Formula & Symmetry & Theory & Elastic constant C44 [GPa] & Poisson's ratio (Hill average) & Longitudinal speed of sound in a polycrystal [km/s] & Transverse speed of sound in a polycrystal [km/s] & Elastic Debye temperature [K] \\
\hline
MoNb6N7 & R-3m & PET-OMat-S (machine-learned potential) & 144.8 & 0.398 & 6.486 & 2.667 & 404.9 \\